Calculated properties

GGA-PBE predicts that an ultrathin sheet of TiWS2Se2 (remark: doubtful) has a work function of 5.17 eV.